Computed values

Within r²SCAN+rVV10, the reaction AlEt3 → AlEt2* + Et* (AlEt3 = triethylaluminium) at a full inhibitor layer of aniline (bound by aniline → C6H6N* + ½ H2; 2.0 per nm²), less one molecule per cell, on bare W(110) (1.48 nm² cell) (remark: not checked against measurements) is found to have an energy change of reaction from isolated reactants to adsorbed products of -3.14 eV.
Within optB88-vdW//rev-vdW-DF2, the elementary step CH2C(O)CHCHC(CC)CC* + * → CH2C(O)CHCC(CC)CC* + H* on Ru(10-11) (remark: not checked against measurements) is found to have a reaction energy E_rxn, non-interacting separate adsorbates of 0.16 eV.
The etch step *MoF2 + *F → MoF3(g) (the Mo is an adatom, and takes F from the terrace) on Mo(110) with 3.6 F per nm² on its terrace (1.12 nm² cell) was studied in rev-vdW-DF2//r²SCAN+rVV10 (remark: not checked against measurements; the open-shell product is less sure), where its energy of reaction with the products at infinite separation equals 4.84 eV.
the reaction Sc(N(CH3)2)3* → Sc(N(CH3)2)2* + N(CH3)2* on Al/Sc-terminated Al3Sc(111) was studied in rev-vdW-DF2 (remark: this method puts whole depositions too far uphill), where its reaction energy E_rxn, non-interacting separate adsorbates equals 0.18 eV.
Within HSE06-D3(BJ)//r²SCAN+rVV10, the reaction Ga(CH3)3(g) + H* → Ga(CH3)2* + CH4(g) (exchange with a surface group; the molecule's C atom bonds to the surface group's H atom, and the rest of the molecule stays on the surface) at a surface Ga atom on H-terminated GaN(0001) (H on three top atoms in four, 1.05 nm² cell) (remark: not checked against measurements; other bonds change too; the product isn't quite the equation's) is found to have a reaction energy after desorption of the gaseous product, relative to the separated reactants of 0.16 eV, an energy of the adsorbed products relative to the separated reactants, before desorption of 0.01 eV and a desorption energy E_des (gaseous product) of 0.15 eV.
the reaction cyclo[CH(SiI)CHCHCHCH]* → cyclo[CH(Si)CHCHCHCH]* + I* on Ni-terminated δ-Ni2Si(100) (axes b < a < c) was studied in r²SCAN+rVV10//rev-vdW-DF2 (remark: not checked against measurements), where its reaction energy E_rxn, non-interacting separate adsorbates equals -1.03 eV.
Within r²SCAN+rVV10//rev-vdW-DF2, the elementary step CH3N* + * → CH2N* + H* on tetragonal MoSi2(112) with Si termination (remark: not checked against measurements) is found to have a reaction energy E_rxn, non-interacting separate adsorbates of 0.19 eV.
CH3CCH* → CH3CC* + H* on Al-precovered Al/Ni-terminated NiAl(110) (12.8 Al/nm²) (0.94 nm² cell) was studied in r²SCAN+rVV10//rev-vdW-DF2 (remark: not checked against measurements), where its reaction energy E_rxn, non-interacting separate adsorbates equals 0.92 eV.
The reaction Si-O + HF → Si-F + H-O of one molecule with one Si-O bond in borophosphosilicate glass (Si28B6P4O75, B:P:Si = 3:2:14) (at one 1.61 Å bond picked as typical, with the attacked Si bonded to 4 O, and the leaving O to 2 Si at an angle of 150° to the bond) was studied in r²SCAN+rVV10 (remark: this method missed its lab check on reaction energies; the glass is a bond-switching model), where its reaction energy relative to the gas-phase molecule and the pristine glass (negative = exothermic) equals 0.02 eV.
the bond scission of adsorbed Ti(C2H5)Br3 that gives TiBr3* and C2H5* on the Al-terminated (110) surface of Al3Ti was studied in RPBE//rev-vdW-DF2 (remark: this method puts whole depositions too far uphill; the program warned about an electronic state), where its reaction energy E_rxn, non-interacting separate adsorbates equals -0.09 eV.
H transfer from adsorbed HN(CH3)2 to the Si/Ti-terminated C54-TiSi2(131) surface (unit cell with a < b < c) to give N(CH3)2* and H* was studied in RPBE//rev-vdW-DF2 (remark: not checked against measurements), where its reaction energy E_rxn, non-interacting separate adsorbates equals 0.32 eV.
the reaction Ni(CH3N(CH3)CH2C(CH3)O)(dmap)* → Ni(dmap)* + CH3N(CH3)CH2C(CH3)O* on Si-terminated NiSi2(111) (dmap: 1-dimethylamino-2-propoxide) was studied in r²SCAN+rVV10//rev-vdW-DF2 (remark: this method puts whole depositions too far uphill), where its reaction energy E_rxn, non-interacting separate adsorbates equals -1.32 eV.
the reaction Ti(CH3)2Cp2* → Ti(CH2)(CH3)Cp2* + H* on Si-terminated TiSi(210) (axes b < c < a) was studied in rev-vdW-DF2 (remark: this method puts whole depositions too far uphill), where its reaction energy E_rxn, non-interacting separate adsorbates equals -0.46 eV.
the reaction SiI2(a) → SiI(a) + I(a) on RhSi(011) in the MnP structure with Si termination (axes b < a < c) was studied in optB88-vdW//rev-vdW-DF2 (remark: not checked against measurements), where its reaction energy E_rxn, non-interacting separate adsorbates equals 0.04 eV.
the reaction HN(CH3)2(a) → N(CH3)2(a) + H(a) on IrSi(011), Si termination, b < a < c axis convention was studied in rev-vdW-DF2 (remark: not checked against measurements), where its reaction energy E_rxn, non-interacting separate adsorbates equals 0.21 eV.
Within optB88-vdW//rev-vdW-DF2, *HCN → *CN + *H on Mo3Si(110) (Si-terminated) (remark: not checked against measurements) is found to have a reaction energy E_rxn, non-interacting separate adsorbates of 0.78 eV.